* monoclinic HfO2 [P21/c], W on Hf's site next to interstitial H, charge 0, spin 1/2, about C1 symmetry, nucleus: Hf with 7 O at 2.04 to 2.25 Å, 3.31 Å from the atom with the most spin: r²SCAN on HSE06 geometries (remark: hardly checked against measurements for such a metal; the isotropic part lacks core polarization) isotropic hyperfine coupling constant of ¹⁷⁷Hf 6.55 MHz, ¹⁷⁷Hf anisotropic hyperfine parameter b (A∥ = a + 2b) 0.32 MHz